| crystal | symmetry | case | functional | remark | result |
|---|---|---|---|---|---|
| ZnInGaO4 (indium gallium zinc oxide) | R3m, no. 160 | point defect Ir_In, direction-averaged, ordered cell, neutral charge state, n_def = 1×10^20 cm^-3 | PBEsol (partly with r²SCAN force constants) + T-matrix and Boltzmann transport | the same calculation in r2SCAN missed its lab check; the real, disordered material conducts heat much less well | lattice thermal conductivity κL at 300 K in the mass-only approximation for defect scattering 20.7 W/(m·K); lattice thermal conductivity κL at 300 K including only the force-constant perturbation of the defect 21.5 W/(m·K) |
| 4H-silicon carbide | - | point defect Nb_Si, 4H structure, k site of the Si sublattice, charge-neutral, 1 unpaired spin, 1E20 defects/cm3 | r²SCAN + T-matrix and Boltzmann transport | this method missed its lab check; leaves out scattering by the defect's spin or reorientation; rough, as its electronic state depends on the k-points; the force constants are rough | in-plane (⊥ c) lattice thermal conductivity at 300 K 160 W/(m·K); lattice thermal conductivity along the c axis at 300 K 140 W/(m·K) |
| wurtzite gallium(III) nitride | P63mc, no. 186 | point defect La_Ga, net charge +1, 1 unpaired e⁻, 1E20 defects/cc, free-carrier scattering omitted | PBEsol (partly with r²SCAN force constants) + T-matrix and Boltzmann transport | the same calculation in r2SCAN missed its lab check on dopants that give free carriers; the defect's scattering is probably a little low; leaves out scattering by the defect's spin or reorientation; rough, as its electronic state depends on the k-points; sensitive to a small gap between the defect's levels | in-plane (⊥ c) lattice thermal conductivity at 300 K 71.8 W/(m·K); lattice thermal conductivity along the c axis at 300 K 70.9 W/(m·K) |